First-principles data

Within RPBE//rev-vdW-DF2, HI on Ru(0001) with 6.9 preadsorbed CH3 per nm² (1.02 nm² cell) (remark: the same calculation in rev-vdW-DF2 missed its lab check on clean surfaces; an adsorbed state may be short-lived; it binds differently on the clean surface) is found to have a change in adsorption energy from the clean surface (positive if weaker) of 0.25 eV.